At the r2SCAN+rVV10 level, MnSnSe4 (C2/m) shows a density of states within about 0.4 eV of the Fermi level of 0.231 states/eV per atom, a spin polarisation near the Fermi level of 34.16 % and a largest spin moment on one atom of 3.447 μB.

At the DFT (LDA) level, a (100)-oriented MgHg2Te3 surface (Cmc21) (13.7 Å film) shows an electron affinity of 4.4 eV.

According to SG4, a neutral Te vacancy (V_Te) (site 3 of 4) in ordered Cd0.75Zn0.25Te (Pm) (32-atom cell, from the pure elements) has a defect formation energy of 2.5 eV.

According to DFT (r2SCAN), the (11-20) surface of HgZn2S2Se (P3m1) (4.0 Å film) has an ionization potential of 6.1 eV.